Formula  Case  Method  Remark  Result
β-Si3N4 (0001) surface without adsorbates  Si atom (in SiH3; bonded to 3 H, and to N of the surface) of reacted Si2H6 (split into SiH2 (on N and Si), H (on Si) and SiH3 (on N and Si)), adsorption density 0.67 nm⁻²  HSE06 ΔSCF on r2SCAN+rVV10 geometries  its lab check passed, but had no case like this; the surface is metastable, as it has a lower form; other products may be lower  Si 2p3/2 BE (vs. E_vac of the adsorbate-free surface, one-point calibration to experiment) 107.53 eV; Si 2p3/2 binding energy shift relative to the substrate peak 0.72 eV
dimerized (100) surface of Si0.5Ge0.5 with (2×1) periodicity and one hydrogen atom adsorbed on each dimer atom  Si atom (in Cl5Si2; bonded to 3 Cl and Si) of the adsorbed product of the step Si-H* + Si2Cl6 → Si-Si(SiCl3)Cl2* + HCl (SiCl3 = trichlorosilyl), adsorption density 0.82 nm⁻²  PBEsol ΔSCF on r2SCAN+rVV10 geometries  its lab check passed, but had no case like this; one random arrangement of the alloy; the product may have lower forms  Si 2p3/2 BE (vs. E_vac of the adsorbate-free surface, one-point calibration to experiment) 107.24 eV; Si 2p3/2 binding energy shift relative to the substrate peak 3.16 eV
bare monoclinic HfO2(001)  Si atom (bonded to N and 3 C; Si-N 1.72 Å, Si-C 1.85 to 1.93 Å) of intact adsorbed SiMe3(NHSiMe3), coverage 0.95 per nm²  HSE06 ΔSCF on r2SCAN+rVV10 geometries  its lab check passed, but had no case like this; the surface is metastable, as it has a lower form; at best metastable, as a reacted form is lower; a bond of the surface opens  Si 2p3/2 BE (vs. E_vac of the adsorbate-free surface, one-point calibration to experiment) 106.30 eV
SiO2(0001) (α-quartz, 9.7 geminal silanols/nm²)  Si atom (in Cl5Si2; bonded to 2 Cl and Si, and to O of the surface) of the adsorbed product of the step O-H* + Si2Cl6 → O-Si(SiCl3)Cl2* + HCl (SiCl3 = trichlorosilyl), adsorption density 0.70 nm⁻²  r2SCAN ΔSCF on r2SCAN+rVV10 geometries  its lab check passed, but had no case like this; the product may have lower forms  Si 2p3/2 BE (vs. E_vac of the adsorbate-free surface, one-point calibration to experiment) 108.57 eV; Si 2p3/2 binding energy shift relative to the substrate peak -0.11 eV; initial-state contribution to the Si 2p3/2 core-level shift relative to the substrate peak 0.52 eV; relaxation contribution to the Si 2p3/2 chemical shift with respect to the substrate peak -0.63 eV